DFT results

Formula & System & Functional & Remark & Result \\
\hline
gaseous CCl & name: chloromethylidyne radical & PBE0-D3(BJ)//ωB97X-D3(BJ) & this method's mean absolute error is over its lab check's limit & adiabatic electron affinity 1.27 eV \\
gaseous CHCl=CHCl & name: (Z)-1,2-dichloroethylene & CCSD(T)//ωB97X-D3(BJ) & not checked against measurements & adiabatic electron affinity (the anion is much stretched) 0.03 eV; anion vertical detachment energy (the anion is much stretched) 2.48 eV \\